Computed values

PET-OMat-S (machine-learned potential) run on Cd4MnSeTe4 [R3m, #160] (remark: not the ground state) finished: Hill-averaged shear modulus G_H = 13.43 GPa, VRH-averaged elastic modulus E = 35.93 GPa, C11 = 59.03 GPa, C12 = 28.54 GPa, C13 = 23.96 GPa, C33 = 62.28 GPa
PBEsol run on BaCuScSe3 [P2_1/m, #11] finished: Hill-averaged shear modulus G_H = 30.32 GPa, VRH-averaged elastic modulus E = 76.21 GPa, Poisson's ratio (Voigt–Reuss–Hill average) = 0.257, polycrystalline longitudinal sound velocity = 4.084 km s⁻¹, shear sound speed (polycrystalline) = 2.337 km s⁻¹
MACE-MPA-0 (machine-learned potential) run on NbCu5 [Cmmm, #65] finished: Hill-averaged shear modulus G_H = 34.75 GPa, VRH-averaged elastic modulus E = 97.09 GPa, Poisson's ratio (Voigt–Reuss–Hill average) = 0.397, polycrystalline longitudinal sound velocity = 4.847 km s⁻¹, shear sound speed (polycrystalline) = 2.003 km s⁻¹, Debye temperature Θ_D from the average sound velocity = 286.1 K
MACE-MPA-0 (machine-learned potential) run on Ti3WCN [Imm2, #44] finished: Hill-averaged shear modulus G_H = 88.66 GPa, VRH-averaged elastic modulus E = 229.2 GPa, Poisson's ratio (Voigt–Reuss–Hill average) = 0.293, polycrystalline longitudinal sound velocity = 6.255 km s⁻¹, shear sound speed (polycrystalline) = 3.387 km s⁻¹, Debye temperature Θ_D from the average sound velocity = 482.9 K